compound & functional & remark & result \\
\hline
tantalum triselenide (001) (P2₁/m) deposited on pentatungsten trisilicide (101) (I4/mcm) & r2SCAN+rVV10 & - & W_sep 1.90 J m⁻²; shortest interatomic distance across the interface 2.52 Å; work function difference (TaSe₃ minus W₅Si₃) 1.17 eV \\
iridium oxide (110) (P4₂/mnm) deposited on nickel monoaluminide (110) (Pm-3m) & r2SCAN+rVV10 & - & W_sep 2.90 J m⁻²; shortest interatomic distance across the interface 1.73 Å; work function difference (IrO₂ minus NiAl) 1.15 eV \\
tricalcium tungstate (010) (P2₁/c) deposited on SiGe(110) (F-43m) & r2SCAN+rVV10 & - & W_sep 1.77 J m⁻²; shortest interatomic distance across the interface 1.70 Å; interfacial dipole -1.91 eV \\
ruthenium(0001) (P6₃/mmc) deposited on germanium dioxide (100) (P4₂/mnm) & r2SCAN+rVV10 & this method failed a lab check: work of separation & W_sep 1.54 J m⁻² \\
R-3c Fe2O3(0001) on R-3 ZnGeO3(0001) & r2SCAN+rVV10 & - & W_sep 2.26 J m⁻²; shortest interatomic distance across the interface 2.16 Å; interfacial dipole -0.563 eV \\
titanium aluminum carbide 312 (0001) (P6₃/mmc) deposited on aluminum nitride (0001)A (P6₃mc) & r2SCAN+rVV10 & this method failed a lab check: work of separation & W_sep 4.42 J m⁻² \\
SiGe(110) (F-43m) deposited on iron disulfide (100) (Pa-3) & r2SCAN+rVV10 & - & W_sep 1.48 J m⁻²; shortest interatomic distance across the interface 2.22 Å; interfacial dipole 0.294 eV \\
nickel arsenide (10-11) (P6₃/mmc) deposited on aluminum nitride (10-10) (P6₃mc), lattice match 2 & r2SCAN+rVV10 & this method failed a lab check: work of separation & W_sep 2.06 J m⁻² \\
R-3c InF3(01-12) on F-43m AlAs(110) & r2SCAN+rVV10 & - & W_sep 1.26 J m⁻²; shortest interatomic distance across the interface 1.74 Å; interfacial dipole -0.0979 eV \\
magnesium bromide (0001) (P-3m1) deposited on tungsten disulfide (0001) (P6₃/mmc), lattice match 2 & r2SCAN+rVV10 & - & W_sep 0.230 J m⁻²; shortest interatomic distance across the interface 3.57 Å; interfacial dipole -0.0126 eV \\
I4/mcm TiSb2(101) on Fm-3m CaO(100) & r2SCAN+rVV10 & this method failed a lab check: work of separation & W_sep 0.797 J m⁻² \\
F-43m GaP(110) on Pm-3m LaAlO3(110), fit 2 & r2SCAN+rVV10 & - & W_sep 0.692 J m⁻²; shortest interatomic distance across the interface 1.70 Å; interfacial dipole 1.49 eV \\
P213 RhSi(100) on P42/mnm ZnF2(100) & r2SCAN+rVV10 & this method failed a lab check: work of separation & W_sep 0.826 J m⁻² \\
lanthanum oxide (0001) (P-3m1) deposited on hafnium oxide (111) (Fm-3m) & r2SCAN+rVV10 & - & W_sep 1.41 J m⁻²; shortest interatomic distance across the interface 1.95 Å; interfacial dipole -1.11 eV \\
F-43m ZnTe(110) on Fm-3m PbSe(110), fit 3 & r2SCAN+rVV10 & - & W_sep 0.327 J m⁻²; shortest interatomic distance across the interface 2.45 Å; interfacial dipole 0.462 eV \\
vanadium aluminum carbide (0001) (P6₃/mmc) deposited on potassium antimonide (0001) (P6₃/mmc) & r2SCAN+rVV10 & this method failed a lab check: work of separation & W_sep 0.637 J m⁻² \\